{"compound": "NbK3Se2Te2", "space_group": "Fmm2", "method": "GGA-PBEsol", "volume [Å³/atom]": 34.9}
{"compound": "Y3ScIn4", "system": "(110) film, about 10 Å thick, with Ga for the outermost In", "method": "r²SCAN", "work function [eV]": 3.44}
{"compound": "In2Zn2YLa", "space_group": "P-3m1", "method": "PET-MAD-S 1.6 (machine-learned potential)", "bulk modulus [GPa]": 65}
{"compound": "La2AuCu4Si3", "space_group": "C222", "system": "Ge substituting for Si (5-fold site), 1 in 9", "method": "r²SCAN", "density of states within about 0.4 eV of the Fermi level [states/eV per atom]": 0.395}
{"compound": "Au2NiLa(001) slab", "space_group": "Cmcm", "system": "3.7 Å thick film", "method": "r²SCAN", "mean distance to the nearest neighbour [Å]": 2.546, "distance between the film's outermost nuclei [Å]": 2.900, "shortest distance between two atoms [Å]": 2.503}
{"compound": "In2CrTeO8", "space_group": "Cmmm", "method": "GGA-PBEsol", "energy of formation [eV/atom]": -1.47}
{"compound": "AlScGe(100) slab", "space_group": "P4/nmm", "system": "11.6 Å thick film", "method": "r²SCAN", "density of states within about 0.2 eV of the Fermi level [states/eV per atom]": 0.516}
{"compound": "Ca3CoIn3Sn2", "space_group": "P-62m", "system": "neutral Sn-on-Ca antisite, 27-atom cell", "method": "r²SCAN", "density of states within about 0.4 eV of the Fermi level [states/eV per atom]": 0.330}
{"compound": "ZnCdSeTe", "space_group": "R3m", "system": "neutral missing Se atom (v_{Se}), 28-atom supercell", "method": "GW (G0W0@r²SCAN)", "computed widest gap near the Fermi level [eV]": 1.547, "computed gap between filled and empty levels [eV]": 1.547}
{"compound": "Ru4PdSi5", "space_group": "P4/mmm", "system": "(110) surface, 4.1 Å film", "method": "optB88-vdW", "remark": "doubtful", "density of states within about 0.2 eV of the Fermi level [states/eV per atom]": 0.561}
{"compound": "CuY2Mg2", "space_group": "C2/c", "method": "AM05", "density of states within about 0.4 eV of the Fermi level [states/eV per atom]": 0.888}
{"compound": "NiLaCa2", "space_group": "P4mm", "method": "r²SCAN", "computed band gap [eV]": 0.00}
{"compound": "Sc5ZrIn4", "space_group": "P4/mmm", "system": "(110) surface, 4.6 Å film", "method": "GGA-PBEsol", "computed band gap [eV]": 0.00}
{"compound": "LaBa3O4(010) slab", "space_group": "Pmn2_1", "system": "7.6 Å thick film", "method": "r²SCAN", "mean distance to the nearest neighbour [Å]": 2.413, "distance between the film's outermost nuclei [Å]": 5.329, "shortest distance between two atoms [Å]": 2.257}
{"compound": "InCoMn2", "space_group": "F-43m", "method": "N12", "remark": "doubtful", "density of states within about 0.4 eV of the Fermi level [states/eV per atom]": 0.923, "spin polarisation near the Fermi level [%]": 16.42, "largest spin moment on one atom [μB]": 3.247}
{"compound": "CrNaF6(001) slab", "space_group": "Fm-3m", "system": "8.1 Å thick film", "method": "r²SCAN-L", "ionization energy [eV]": 7.73}